Calculations on SrRh2GeAs (space group No. 42) with PET-OMAD-S (machine-learned potential) yield a mean atomic volume of 18.5 Å^3/atom.

Calculations on Ba2TiSnO6 (space group No. 225) (at a pressure of 6 GPa) with HSE06 yield a mean atomic volume of 12.9 Å^3/atom.